First-principles data

DFT-PBEsol predicts that ZnGeSn₂N₄ [I4̄] (-1.6% biaxial strain in the (001) plane) has a unit-cell parameter a of 4.878 Å, a unit-cell edge length c of 9.327 Å, a density of 6.456 g/cm3, a ⟨dNN⟩ of 1.989 Å, a shortest center-to-vertex distance in the Sn coordination polyhedron of 2.110 Å and a maximum distance from Sn to its first-shell neighbors of 2.293 Å.